Calculated properties

formula	space group	system	experiment	functional	result
colquiriite-type LiSAF	-	-	optical gap 10.4 eV (optical absorption edge)	HSE06 hybrid DFT	theoretical bandgap 9.75 eV
AgAl31O48	R3, no. 146	-	-	HSE06 hybrid DFT	theoretical bandgap 2.41 eV
Ge4TeSe3	Pmn2_1, no. 31	germanium antisite on the selenium site	-	the study of a defect (r²SCAN+rVV10, against HSE06's band edges)	defect formation enthalpy at mid-gap EF under the growth conditions most favourable to the defect 0.87 eV; E_form (lowest-energy defect site, midgap EF, growth conditions favouring the defect) 0.87 eV
Ca2Ir2Ga	Immm, no. 71	-	-	r2SCAN meta-GGA	compression modulus 101 GPa
dittmarite-type KMnPO4·H2O	-	-	-	r²SCAN+U+rVV10	site magnetic moment (max.) 4.21 μ_B; spontaneous magnetization 0.00 T; energy gain of the FM state over the most stable alternative spin configuration -10 meV per magnetic atom
lakargiite (calcium zirconate)	-	-	-	G₀W₀@r²SCAN	theoretical direct–fundamental quasiparticle gap difference (G₀W₀, electron–hole interaction neglected) 0.00 eV
Ti4CO5	C2, no. 5	-	-	r2SCAN meta-GGA	volumetric mass density 4.47 g cm⁻³; formation energy ΔEcp relative to the most competing phases 140 meV atom⁻¹; cohesive energy (E_coh) 6.71 eV/atom; DOS at the Fermi level 0.39 per eV per atom
AgCdInS3	I-42d, no. 122	carriers: holes	-	HSE06 with spin-orbit coupling where it matters, at 300 K	density of states effective mass of holes calculated with the HSE06 hybrid functional 0.95 m₀